Calculated properties

r2SCAN+rVV10 predicts that C22H34Al2N2 (P-1) has a main component V_zz of the EFG tensor at N of -5.46 ×10²¹ V/m², an EFG asymmetry parameter η at the N site of 0.18, a magnitude of the N quadrupole coupling constant of 2.70 MHz, a highest N NQR frequency of 2.14 MHz, a main component V_zz of the EFG tensor at Al of 6.30 ×10²¹ V/m² and an EFG asymmetry parameter η at the Al site of 0.08.